Calculated properties

Calculations on tetragonal Sc4FeRh3 [I4/mmm] with PBEsol yield a bulk modulus B of 149 GPa.